DFT results

Si₃GeSn₂ (Imm2), (100) surface plane, 6.2-Å-thick slab passivated with hydrogen; PBEsol; ionization potential: 4.60 eV
MoAl₅ (P6₃22); revTPSS; density of states within about 0.4 eV of the Fermi level: 0.199 states/eV per atom
Ge₂SiN₄ (Cc), neutral Si_{Ge} defect (site 2 of 2), 28 atoms per supercell, pure elements as reference; r2SCAN+rVV10 (remark: doubtful: it includes the strain energy of another functional's geometry); formation energy: -2.47 eV
Sc2TaNbO8 (Cm); PBE (remark: doubtful: the cell and its end members may not have kept one structure); energy of mixing from ScTaO4 and ScNbO4 in the Cmc21 structure: 1.411 meV/atom